Calculated properties

- w-aluminium nitride, interstitial Ru atom: r²SCAN with HSE06 band edges (remark: a lower state may be missing) highest stable charge state 3 e, lowest stable charge state -2 e